First-principles data

At the Independent particles on r2SCAN's bands level, GaP (gap: name G₀W₀ from r²SCAN gap 2.419 direct_gap 2.902, wavelength: 589) shows a photon energy at which absorption reaches 1 per μm of 2.94 eV and a long-wave refractive index by independent particles of 2.95. In the lab, it shows a refractive index of 3.3 (300 K).